Computed values

| crystal | system | method | remark | classical thermal barrier for hole capture from the 1D configuration-coordinate model, starting charge state -2 [eV] |
|---|---|---|---|---|
| β-N4Si3 | point defect Hf_Si, total spin moment of 1 μB in the -1 charge state and 0 μB in the -2 charge state | r²SCAN | from an extrapolated curve; such barriers missed their lab check, and real ones can be far lower | 1.69 |